Task: estimate the DFT-r2SCAN result for the C3≡Si• center with its central Si replaced by Sb near the polar-face 4H-SiC/SiO2 interface (Si-face (0001) 4H-SiC under study at interface 1 with SiO2, defect depth 0.8 Å in the 4H-SiC) (remark: one site in one model; shallow levels aren't counted).
Answer: stable charge with the Fermi level at the VBM of 4H-SiC 1 e and stable charge with the Fermi level at the CBM of 4H-SiC 0.00 e